LAK on r²SCAN geometries run on InGaZnO4 with an amorphous structure, O atom (bonded to 1 In, 1 Ga and 2 Zn; 3.62 Å from the defect) at an O vacancy (charge +2; the missing O was bonded to 1 In, 1 Ga and 1 Zn; nearest metals Zn at 2.3 Å, In at 2.6 Å, Ga at 2.7 Å, Zn at 3.2 Å and In at 3.4 Å) (remark: such values missed their lab check; a learned potential made the glass) finished: C_Q(¹⁷O) = 2.81 MHz